Calculated properties

formula  symmetry  case  method  remark  result
Cu  Fm3̄m  ordered alloy with Pd substituting for 1 of 16 Cu atoms, charge-neutral Cu₁₅Pd supercell (Im-3m) under uniaxial tensile stress along [110]  r2SCAN  -  elastic strain energy per atom under a tensile strain of 10% 27.8 meV per atom
AlN  P6₃mc  ordered alloy with B substituting for 1 of 8 Al atoms, WZ structure, P3m1 Al₇BN₈ cell, charge state q = 0, tension ∥ [0001], other σ_ij = 0  r2SCAN  the structure may change to another form before the highest stress  elastic strain energy per atom under a tensile strain of 11.6% 118.3 meV per atom; elastic strain energy per atom under a tensile strain of 12.8% 136.3 meV per atom; elastic strain energy per atom under a tensile strain of 13.4% 145.7 meV per atom; elastic strain energy per atom under a tensile strain of 13.8% 150.5 meV per atom; elastic strain energy per atom under a tensile strain of 14.1% 156.0 meV per atom
Ge  Fd-3m  ordered alloy with P on 1 of 16 Ge sites, neutral Ge15P cell of symmetry R3m, in tension along [111], other stresses relaxed  r2SCAN  -  elastic strain energy per atom under a tensile strain of 1% 0.7 meV per atom; elastic strain energy per atom under a tensile strain of 2.5% 4.5 meV per atom; elastic strain energy per atom under a tensile strain of 5% 18.2 meV per atom; elastic strain energy per atom under a tensile strain of 7.5% 40.4 meV per atom; elastic strain energy per atom under a tensile strain of 10% 69.9 meV per atom; elastic strain energy per atom under a tensile strain of 12.5% 105.6 meV per atom
Os  P6₃/mmc  [101̄0] tensile deformation with full transverse and shear relaxation  r2SCAN  -  elastic strain energy per atom under a tensile strain of 1% 2.9 meV per atom; elastic strain energy per atom under a tensile strain of 2.5% 17.5 meV per atom; elastic strain energy per atom under a tensile strain of 5% 65.2 meV per atom; elastic strain energy per atom under a tensile strain of 7.5% 136.7 meV per atom; elastic strain energy per atom under a tensile strain of 10% 225.9 meV per atom; elastic strain energy per atom under a tensile strain of 12.5% 327.1 meV per atom
W  Im3̄m  ordered alloy with Rh substituting for 1 of 16 W atoms, uncharged W₁₅Rh ordered cell, symmetry Pm-3m, pulled along [100] under uniaxial stress  r2SCAN  -  elastic strain energy per atom under a tensile strain of 13.9% 229.0 meV per atom; elastic strain energy per atom under a tensile strain of 15% 254.9 meV per atom; elastic strain energy per atom under a tensile strain of 16.2% 282.9 meV per atom; elastic strain energy per atom under a tensile strain of 17.5% 309.4 meV per atom
InAs  F4̄3m  under uniaxial compression along [100], all other stress components relaxed  r2SCAN  -  strain energy at 0.8% compressive strain 0.3 meV per atom; strain energy at 2% compressive strain 1.7 meV per atom; strain energy at 4% compressive strain 6.9 meV per atom; strain energy at 6% compressive strain 15.1 meV per atom; strain energy at 8% compressive strain 26.2 meV per atom; strain energy at 10% compressive strain 39.7 meV per atom
W₅Si₃  I4/mcm  W₅Si₃-type phase, stretched in the [100] direction under uniaxial stress conditions  r2SCAN  -  elastic strain energy per atom under a tensile strain of 15% 218.5 meV per atom; elastic strain energy per atom under a tensile strain of 17.5% 268.9 meV per atom; elastic strain energy per atom under a tensile strain of 20% 318.8 meV per atom; elastic strain energy per atom under a tensile strain of 22.5% 367.7 meV per atom; elastic strain energy per atom under a tensile strain of 25% 415.1 meV per atom
Y₂O₃  Ia3̄  bixbyite structure, shear on (011) along [100], other stress components relaxed  r2SCAN  -  stored elastic energy under 21% shear deformation 148.9 meV per atom; stored elastic energy under 22.8% shear deformation 174.9 meV per atom; stored elastic energy under 24.5% shear deformation 203.4 meV per atom